Computed values

Calculations on an In atom (bonded to 5 O; 3.31 Å from the defect) at an O vacancy holding two H (charge 0; as two H on metals; the missing O was bonded to 2 In and 2 Ga; nearest metals Ga at 2.1 Å, In at 2.1 Å, Ga at 2.2 Å, In at 2.5 Å and Ga at 3.3 Å) in amorphous ternary oxide containing indium and gallium in a mole ratio of 3 to 1 with HSE06 on r²SCAN geometries (remark: such values missed their lab check, which had only other elements; a learned potential made the glass) yield a quadrupole coupling C_Q of ¹¹⁵In of -242 MHz.
With rev-vdW-DF2, we obtain for an ordered monolayer of the phosphonic acid C8H19O3P (R-PO(OH)2 → RPO3H* + ½ H2, R = octyl) on pristine TiN(100) (3.74 molecules/nm², 1 per cell) (remark: this kind of calculation missed its lab check; such changes were mostly too negative) a change in work function on coating of 0.39 eV.
Calculations on the reaction O-H* + Hf(NMe2)4 → O-Hf(NMe2)3* + HNMe2 (Hf(NMe2)4 = tetrakis(dimethylamido)hafnium) at a full inhibitor layer of trimethoxy(phenyl)silane (bound by SiPh(OMe)3 + H* → SiC8H11O2* + CH4O; 2.1 per nm²) on amorphous SiO2 with 4.1 OH per nm² (1.45 nm² cell) with HSE06-D3(BJ)//r²SCAN+rVV10 (remark: not checked against measurements; one patch of a glass that a learned potential made; the slab has a lower form; the top may be a constrained point on the way into the layer) yield a transition-state energy (relative to the separated reactants) of -0.03 eV and an activation barrier (from the adsorbed state) of 0.88 eV.
With r2SCAN meta-GGA, we obtain for C trapped at a vacancy of Al in Ni3Al (space group Pm-3m) (C next to 6 Ni) (remark: run without spin, though r2SCAN would give the crystal moments; rough, from a coarse k-mesh) a relaxation volume of 2.7 Å³.